Calculated properties

We ran PBEsol on Sc5Al3N8 (R-3m) (-4.5% uniaxial strain along [1-100]) and found that its E(ε) − E(0) is 28.09 meV atom⁻¹ and its stress along the uniaxial loading direction (positive for tension) is -20.03 GPa. We ran MEAM (force field) on CSi3 (R3m) (+2.4% biaxial strain in the (0001) plane, other dimensions held) and found that its E(ε) − E(0) is 14.66 meV atom⁻¹ and its mean in-plane stress (negative in compression) is 6.117 GPa. We ran SevenNet-l3i5 (machine-learned potential) on Ta₂ScAlO₈ (P2) (uniaxial strain ∥ [001]: +3%) and found that its E(ε) − E(0) is 7.484 meV atom⁻¹ and its stress along the uniaxial loading direction (positive for tension) is 7.261 GPa. We ran SevenNet-0+D3(BJ) (machine-learned potential) on a free-standing 2D crystal of SnSe₂ (-1.2% in-plane biaxial strain) and found that its E(ε) − E(0) is 2.287 meV atom⁻¹ and its mean normal membrane stress (tension positive) is -0.746 N/m. We ran r2SCAN on a free-standing 2D crystal of ordered W₀.₅Mo₀.₅STe (+2.4% in-plane biaxial strain) and found that its E(ε) − E(0) is 14.35 meV atom⁻¹ and its mean normal membrane stress (tension positive) is 2.889 N/m. When Ni₄YB (P6/mmm) (uniaxial strain ∥ [112̄0]: -1.5%) is calculated with PET-OMAD-S (machine-learned potential), the E(ε) − E(0) is 1.692 meV atom⁻¹ and the stress along the uniaxial loading direction (positive for tension) is -3.081 GPa. We ran PBE+D3(BJ) on In3GaTe2Se2 (P3m1) (+1% uniaxial strain along [1-100]) and found that its E(ε) − E(0) is 0.422 meV atom⁻¹ and its stress along the uniaxial loading direction (positive for tension) is 0.541 GPa. When AlPO₄ (I4̄) (-1% biaxial strain parallel to (001)) is calculated with PET-MAD-S 1.6 (machine-learned potential), the E(ε) − E(0) is 0.410 meV atom⁻¹ and the mean in-plane stress (negative in compression) is -0.388 GPa. When GaCo₂CuO₄ (C2/m) (+0.8% biaxial strain parallel to (100)) is calculated with PET-MAD-S 1.6 (machine-learned potential), the E(ε) − E(0) is 1.492 meV atom⁻¹ and the mean in-plane stress (negative in compression) is 2.886 GPa. When 2H beta-GaSe (+0.8% biaxial strain parallel to (0001)) is calculated with PET-OMat-S+D3(BJ) (machine-learned potential), the E(ε) − E(0) is 1.082 meV atom⁻¹ and the mean in-plane stress (negative in compression) is 0.865 GPa. When ordered PbZr₀.₅Ti₀.₅O₃ (Amm2) (uniaxial strain ∥ [100]: +1%) is calculated with SevenNet-l3i5 (machine-learned potential), the E(ε) − E(0) is 0.452 meV atom⁻¹ and the stress along the uniaxial loading direction (positive for tension) is 1.024 GPa. We ran r2SCAN on InSc₂N₃ (P4/mmm) (+4.5% strain along [001], no Poisson relaxation) and found that its E(ε) − E(0) is 21.20 meV atom⁻¹ and its stress along the uniaxial loading direction (positive for tension) is 11.60 GPa. When ZnLiSb (P6₃mc) (+2.4% strain along [010], no Poisson relaxation) is calculated with PET-OMat-S (machine-learned potential), the E(ε) − E(0) is 2.838 meV atom⁻¹ and the stress along the uniaxial loading direction (positive for tension) is 1.772 GPa. When a sheet of WSSe (-1% biaxial strain in its plane) is calculated with PBEsol, the E(ε) − E(0) is 3.289 meV atom⁻¹ and the mean normal membrane stress (tension positive) is -1.728 N/m. We ran SevenNet-l3i5 (machine-learned potential) on PtPdSi (P-62m) (-1.5% biaxial strain in the (0001) plane, other dimensions held) and found that its E(ε) − E(0) is 9.374 meV atom⁻¹ and its mean in-plane stress (negative in compression) is -7.060 GPa. When SnNa₄O₄ (P1̄) (uniaxial strain ∥ [001]: +2%) is calculated with PBE, the E(ε) − E(0) is 1.000 meV atom⁻¹ and the stress along the uniaxial loading direction (positive for tension) is 1.069 GPa. We ran r2SCAN on ordered Al₁.₅Ga₀.₅O₃ (Cm) (+4.5% biaxial strain parallel to (010)) and found that its E(ε) − E(0) is 50.22 meV atom⁻¹ and its mean in-plane stress (negative in compression) is 17.25 GPa. We ran PBE on Al₂YLaO₆ (R32) (-1% biaxial strain parallel to (0001)) and found that its E(ε) − E(0) is 3.252 meV atom⁻¹ and its mean in-plane stress (negative in compression) is -4.584 GPa. When vacancy-ordered double perovskite SnCs₂I₆ (-1% biaxial strain parallel to (110)) is calculated with r²SCAN+D3(BJ)-ATM, the E(ε) − E(0) is 0.725 meV atom⁻¹ and the mean in-plane stress (negative in compression) is -0.264 GPa. When SnNCl (P3m1) (-3% uniaxial strain along [1-100]) is calculated with PBE+D3, the E(ε) − E(0) is 7.004 meV atom⁻¹ and the stress along the uniaxial loading direction (positive for tension) is -3.878 GPa. We ran PBE on AlGaInAs₃ (Imm2) (uniaxial strain ∥ [010]: -1%) and found that its E(ε) − E(0) is 0.775 meV atom⁻¹ and its stress along the uniaxial loading direction (positive for tension) is -0.926 GPa. When WZrO₅ (Pm) (-4.5% equibiaxial strain in (100), other strain components zero) is calculated with PET-MAD-S 1.6 (machine-learned potential), the E(ε) − E(0) is 53.34 meV atom⁻¹ and the mean in-plane stress (negative in compression) is -14.36 GPa. When AlZr (P4/mmm) (uniaxial strain ∥ [001]: -1.6%) is calculated with EAM (force field), the E(ε) − E(0) is 0.329 meV atom⁻¹ and the stress along the uniaxial loading direction (positive for tension) is -0.291 GPa. When SnPbTe₂ (P4/mmm) (uniaxial strain ∥ [001]: +2.4%) is calculated with PET-OMat-S (machine-learned potential), the E(ε) − E(0) is 5.355 meV atom⁻¹ and the stress along the uniaxial loading direction (positive for tension) is 1.969 GPa. When Bi₂Te₃ (R3̄m) (+2.4% biaxial strain parallel to (0001)) is calculated with PBE+D3, the E(ε) − E(0) is 7.729 meV atom⁻¹ and the mean in-plane stress (negative in compression) is 1.467 GPa. When Co₉Fe (P6̄m2) (uniaxial strain ∥ [11̄00]: +3%) is calculated with MEAM (force field), the E(ε) − E(0) is 6.849 meV atom⁻¹ and the stress along the uniaxial loading direction (positive for tension) is 6.501 GPa. When orthorhombic tridymite (SiO₂) (C222₁) (uniaxial strain ∥ [010]: +1.5%) is calculated with MACE-MPA-0 (machine-learned potential), the E(ε) − E(0) is 0.727 meV atom⁻¹ and the stress along the uniaxial loading direction (positive for tension) is 0.969 GPa. When Ti4HfCN4 (R3m) (-2.25% biaxial strain in the (0001) plane, other dimensions held) is calculated with GFN1-xTB (tight binding), the E(ε) − E(0) is 17.28 meV atom⁻¹ and the mean in-plane stress (negative in compression) is -14.27 GPa. We ran LDA on CdAs₂O₆ (P3̄1m) (+1.5% biaxial strain parallel to (0001)) and found that its E(ε) − E(0) is 5.932 meV atom⁻¹ and its mean in-plane stress (negative in compression) is 5.739 GPa. We ran PBE+D3(BJ) on zinc-blende CdSe (+1.5% biaxial strain parallel to (111)) and found that its E(ε) − E(0) is 3.139 meV atom⁻¹ and its mean in-plane stress (negative in compression) is 1.184 GPa. We ran PET-MAD-S 1.6 (machine-learned potential) on ScAl3N4 (Pm-3m) (+2% uniaxial strain along [110]) and found that its E(ε) − E(0) is 5.361 meV atom⁻¹ and its stress along the uniaxial loading direction (positive for tension) is 9.251 GPa. When Cu2ZnSnS4 (I-42m) (+2.25% biaxial strain in the (110) plane) is calculated with PBEsol, the E(ε) − E(0) is 8.081 meV atom⁻¹ and the mean in-plane stress (negative in compression) is 3.026 GPa.